With GGA-PBEsol, we obtain for cadmium tetraphosphide (CdP<sub>4</sub>) (space group P2<sub>1</sub>/c) (+0.75% [001] uniaxial strain) an E<sub>strained</sub> − E<sub>unstrained</sub> of 0.320 meV atom⁻¹ and an applied uniaxial stress (σ > 0 for tension) of 0.732 GPa.
Calculations on Ga<sub>2</sub>AlAs<sub>3</sub> (space group Imm2) (+0.8% [010] uniaxial strain) with GGA-PBEsol yield an E<sub>strained</sub> − E<sub>unstrained</sub> of 0.486 meV atom⁻¹ and an applied uniaxial stress (σ > 0 for tension) of 0.864 GPa.
With GFN1-xTB (tight binding), we obtain for MgPb<sub>4</sub>Se<sub>3</sub>Te<sub>2</sub> (space group Cm) (shear strain of +0.75% between the [100] and [010] directions) an E<sub>strained</sub> − E<sub>unstrained</sub> of -4.176 meV atom⁻¹ and a shear stress σ<sub>s</sub> of -0.133 GPa.
With GFN1-xTB (tight binding), we obtain for W<sub>2</sub>Mo<sub>2</sub>S<sub>5</sub>Se<sub>3</sub> (space group P3m1) (under biaxial strain of +1.2% in the (0001) plane) (remark: doubtful: it relaxed to a cell whose proportions differ from the given one's by over 8%) an E<sub>strained</sub> − E<sub>unstrained</sub> of 3.205 meV atom⁻¹ and an average in-plane normal stress (+ tensile, − compressive) of 2.305 GPa.
With SevenNet-l3i5 (machine-learned potential), we obtain for a two-dimensional crystal of WMoTe<sub>4</sub> (biaxially strained in plane by -1%) an E<sub>strained</sub> − E<sub>unstrained</sub> of 2.323 meV atom⁻¹ and an average in-plane stress σ<sub>2D</sub> (+ tensile, − compressive) of -1.022 N/m.
Calculations on IrCuAl<sub>2</sub> (space group P4/mmm) (under biaxial strain of -1% in the (100) plane) with PET-OMat-S (machine-learned potential) yield an E<sub>strained</sub> − E<sub>unstrained</sub> of 1.747 meV atom⁻¹ and an average in-plane normal stress (+ tensile, − compressive) of -2.020 GPa.
Calculations on CoNiGeSi (space group Pmm2) (+2.4% axial strain along [001] at fixed cross-section) with PET-OMat-S (machine-learned potential) (remark: doubtful: it relaxed to a cell whose proportions differ from the given one's by over 8%) yield an E<sub>strained</sub> − E<sub>unstrained</sub> of 6.547 meV atom⁻¹ and an applied uniaxial stress (σ > 0 for tension) of 6.961 GPa.
With GGA-PBEsol, we obtain for Ag2InSn (space group P3m1) (-2% biaxial strain in the (0001) plane) an E<sub>strained</sub> − E<sub>unstrained</sub> of 3.964 meV atom⁻¹ and an average in-plane normal stress (+ tensile, − compressive) of -1.595 GPa.
Calculations on NbMoCo<sub>4</sub> (space group F-43m) (biaxially strained by -3.6% in the (001) plane, cell otherwise fixed) with SevenNet-0 (machine-learned potential) yield an E<sub>strained</sub> − E<sub>unstrained</sub> of 53.47 meV atom⁻¹ and an average in-plane normal stress (+ tensile, − compressive) of -21.16 GPa.
With MACE-MPA-0 (machine-learned potential), we obtain for Sr<sub>2</sub>TiNbO<sub>6</sub> (space group P4/mmm) (under biaxial strain of -1.5% in the (001) plane) an E<sub>strained</sub> − E<sub>unstrained</sub> of 6.754 meV atom⁻¹ and an average in-plane normal stress (+ tensile, − compressive) of -5.775 GPa.
With LAK, we obtain for cesium silver antimony iodide (Cs<sub>2</sub>AgSbI<sub>6</sub>) (space group P4/mmm) (under biaxial strain of +3.6% in the (100) plane) (remark: doubtful) an E<sub>strained</sub> − E<sub>unstrained</sub> of 9.814 meV atom⁻¹.
Calculations on beta-silicon nitride (under biaxial strain of +1.5% in the (0001) plane) with GFN1-xTB (tight binding) yield an E<sub>strained</sub> − E<sub>unstrained</sub> of 6.455 meV atom⁻¹ and an average in-plane normal stress (+ tensile, − compressive) of 5.979 GPa.
Calculations on Pb2HfNbO6 (space group No. 123) (+1.5% biaxial strain in the (100) plane) with GGA-PBE yield an E<sub>strained</sub> − E<sub>unstrained</sub> of 6.457 meV atom⁻¹ and an average in-plane normal stress (+ tensile, − compressive) of 4.750 GPa.
With PET-OMAD-S (machine-learned potential), we obtain for cadmium metastannate (CdSnO<sub>3</sub>) (space group C2/m) (under biaxial strain of -1% in the (001) plane) an E<sub>strained</sub> − E<sub>unstrained</sub> of 1.230 meV atom⁻¹ and an average in-plane normal stress (+ tensile, − compressive) of -1.482 GPa.
Calculations on NaAlSi (space group P4/nmm) (under biaxial strain of +1.5% in the (001) plane) with PET-OMat-S (machine-learned potential) yield an E<sub>strained</sub> − E<sub>unstrained</sub> of 2.627 meV atom⁻¹ and an average in-plane normal stress (+ tensile, − compressive) of 1.304 GPa.
Calculations on Ba2TiVS6 (space group P-3m1) (+1.5% uniaxial strain along [11-20], other dimensions held) with GGA-PBEsol yield an E<sub>strained</sub> − E<sub>unstrained</sub> of 1.088 meV atom⁻¹ and an applied uniaxial stress (σ > 0 for tension) of 1.272 GPa.
Calculations on In<sub>2</sub>AlGaAs<sub>4</sub> (space group Pm) (+1.5% axial strain along [100] at fixed cross-section) with GGA-PBEsol yield an E<sub>strained</sub> − E<sub>unstrained</sub> of 1.913 meV atom⁻¹ and an applied uniaxial stress (σ > 0 for tension) of 1.599 GPa.
Calculations on W<sub>2</sub>S<sub>3</sub>Te (space group Imm2) (+1% axial strain along [100] at fixed cross-section) with PET-OMat-S+D3(BJ) (machine-learned potential) yield an E<sub>strained</sub> − E<sub>unstrained</sub> of 1.097 meV atom⁻¹ and an applied uniaxial stress (σ > 0 for tension) of 1.730 GPa.
With PET-MAD-S 1.6 (machine-learned potential), we obtain for Ir2ZnSi2 (space group P-3m1) (+1.5% biaxial strain in the (0001) plane, other dimensions held) an E<sub>strained</sub> − E<sub>unstrained</sub> of 8.437 meV atom⁻¹ and an average in-plane normal stress (+ tensile, − compressive) of 5.921 GPa.
With PET-MAD-S 1.6 (machine-learned potential), we obtain for In8SeSTe6 (space group Cmm2, No. 35) (+2% uniaxial strain along [001]) an E<sub>strained</sub> − E<sub>unstrained</sub> of 1.083 meV atom⁻¹ and an applied uniaxial stress (σ > 0 for tension) of 0.522 GPa.
Calculations on ZnS (space group P63mc) (-1.6% biaxial strain in the (0001) plane) with PET-MAD-S 1.6+D3(BJ) (machine-learned potential) yield an E<sub>strained</sub> − E<sub>unstrained</sub> of 4.983 meV atom⁻¹ and an average in-plane normal stress (+ tensile, − compressive) of -2.638 GPa.
With GGA-PBE, we obtain for CsTlF<sub>3</sub> (space group Fm-3m) (under biaxial strain of +1.6% in the (110) plane) an E<sub>strained</sub> − E<sub>unstrained</sub> of 0.827 meV atom⁻¹ and an average in-plane normal stress (+ tensile, − compressive) of 0.551 GPa.
Calculations on Si<sub>7</sub>C<sub>4</sub>Ge<sub>3</sub> (space group Imm2) (under biaxial strain of -2.4% in the (001) plane) with MACE-MPA-0 (machine-learned potential) yield an E<sub>strained</sub> − E<sub>unstrained</sub> of 7.787 meV atom⁻¹ and an average in-plane normal stress (+ tensile, − compressive) of -3.781 GPa.
With PET-OMat-S (machine-learned potential), we obtain for Ge<sub>3</sub>Si (space group P3m1) (biaxially strained by +1.5% in the (0001) plane, cell otherwise fixed) an E<sub>strained</sub> − E<sub>unstrained</sub> of 5.123 meV atom⁻¹ and an average in-plane normal stress (+ tensile, − compressive) of 2.308 GPa.